When the complex formed by the oxygen vacancy and a tin atom occupying a hafnium lattice site in monoclinic hafnium(IV) oxide (space group P21/c) (charge -1, spin 1/2, on the O site with 3 Hf at a mean 2.08 Å, about C1 symmetry, nucleus: O with 2 Hf at 2.00 to 2.09 Å and 1 Sn at 2.12 Å, 2.12 Å from the atom with the most spin) is calculated with r²SCAN on HSE06 geometries (remark: in a test radical the isotropic part was over 25% off the all-electron value), the ¹⁷O hyperfine coupling (A_xx + A_yy + A_zz)/3 is -36.6 MHz and the ¹⁷O anisotropic hfi parameter (A∥ − a)/2 is -5.11 MHz.

We ran PBEsol on HSE06 geometries on the complex formed by the hydrogen interstitial and a nitrogen atom occupying an oxygen lattice site in alpha-quartz silicon(IV) oxide (charge +1, spin 1/2, about C1 symmetry, nucleus: O with 2 Si at 1.59 to 1.63 Å, 2.64 Å from the atom with the most spin) and found that its ¹⁷O hyperfine coupling (A_xx + A_yy + A_zz)/3 is -7.40 MHz, its ¹⁷O anisotropic hfi parameter (A∥ − a)/2 is -9.72 MHz, its electric quadrupole interaction constant eQV_zz/h of O-17 is -4.50 MHz and its integrated spin magnetization in the atom's Voronoi volume is 0.058 electrons.

When a copper atom occupying a zirconium lattice site in monoclinic zirconium(IV) oxide (charge -2, spin 1/2, about C1 symmetry, nucleus: O with 4 Zr at 2.14 to 2.26 Å, 4.41 Å from the atom with the most spin) is calculated with PBEsol on HSE06 geometries, the ¹⁷O hyperfine coupling (A_xx + A_yy + A_zz)/3 is -2.60 MHz, the ¹⁷O anisotropic hfi parameter (A∥ − a)/2 is -1.55 MHz, the electric quadrupole interaction constant eQV_zz/h of O-17 is -0.86 MHz and the integrated spin magnetization in the atom's Voronoi volume is 0.009 electrons.

When C on Al's site next to a vacancy of Al in α-Al2O3 (space group R-3c) (charge +2, spin 2, about C1 symmetry, nucleus: O with 4 Al at 1.87 to 2.00 Å, 4.9 Å from the atom with the most spin) is calculated with HSE06 hybrid DFT (remark: the ground state is unsure), the ¹⁷O hyperfine coupling (A_xx + A_yy + A_zz)/3 is -7.36 MHz, the ¹⁷O anisotropic hfi parameter (A∥ − a)/2 is -6.33 MHz, the electric quadrupole interaction constant eQV_zz/h of O-17 is 3.24 MHz, the asymmetry parameter of the electric-field-gradient (EFG) tensor is 0.69, the integrated spin magnetization in the atom's Voronoi volume is 0.146 electrons and the s-projected spin magnetization within the atom's PAW sphere is 0.005 electrons.